Formula & Space group & Case & Method & Result \\
\hline
Y3AlO6 & R3 & at 6 GPa & PBEsol & ΔV/V -3.807 % \\
Nb4InGaC2 & P-6m2 & -0.8% biaxial strain in the (0001) plane & PBEsol & theoretical Eg 0.0 eV \\
orthorhombic MoS₃ & Pnma & - & non-SCC DFTB+LJ (tight binding) & theoretical Eg 3.9 eV \\
4H-Ag & P6₃/mmc & - & HSE12s & DOS near EF (about ±0.2 eV) 0.243 states/eV per atom; ⟨vF⟩ 15.62 10⁵ m/s \\
tetragonal VZrCN & P4mm & - & PBEsol & real part of the complex refractive index at 589 nm 2.759; real part of the complex refractive index at 193 nm 2.053; 193 nm extinction coefficient 1.776 \\
tetragonal CoCuIn & I4mm & - & r²SCAN & DOS near EF (about ±0.2 eV) 0.516 states/eV per atom; ⟨vF⟩ 3.729 10⁵ m/s \\
orthorhombic RuRhNiAg & Cmm2 & - & r²SCAN & average volume per atom 14 Å³ per atom \\
triclinic C₁₂H₁₂N₂Te₂ & P1̄ & at a pressure of 1.5 GPa & rVV10 & theoretical Eg 1.0 eV \\